First-principles data

r²SCAN predicts that V substituting for W in Ta2W2Mo (R-3m) (1 in 14) has an a-axis lattice constant of 4.548 Å, a unit-cell edge length c of 13.78 Å, an average distance from the impurity site to the 8 nearest atoms of 2.761 Å and a relative variation of the volume per atom of -0.365 %.
HSE06 predicts that trigonal RhNaRb₂Cl₆ (P-3m1, no. 164) has an atomic volume of 29.5 Å³ per atom.